Formula, Space group, Method, Result
Be8RuMo3, "P3m1, No. 156", r2SCAN meta-GGA, wavelength (dip in reflectance) 570 nm; reflectance (dip in reflectance) 55 %
In2Ir12Si7, "P-6, No. 174", r2SCAN meta-GGA, mean Bader charge (Ir) -1.09 e; mean Bader charge (In) 1.04 e; mean Bader charge (Si) 1.56 e